First-principles data

bare Ge(100), with buckled dimers (p(2×2)) versus amorphous SiO2 with 4.1 OH per nm², initial uptake of Si3H8 with no inhibitor, precursor at 10 Pa by transition-state theory on rev-vdW-DF2//r2SCAN+rVV10 (no better than guessing on published processes) (remark: this method missed its lab check on sticking probabilities; first steps on ideal surfaces, not a film's selectivity; one patch of a glass that a learned potential made; the limits are for a further step that takes 1 s or no time; the slab has a lower form; this approach missed its lab check on selectivity) → lower limit of log₁₀[r_uptake(bare Ge)/r_uptake(SiO2)] at 500 °C 4.1, lower limit of log₁₀[r_uptake(bare Ge)/r_uptake(SiO2)] at 600 °C 2.9, upper limit at 500 °C of log10(uptake rate on bare Ge / uptake rate on SiO2) 6.5, upper limit at 600 °C of log10(uptake rate on bare Ge / uptake rate on SiO2) 5.8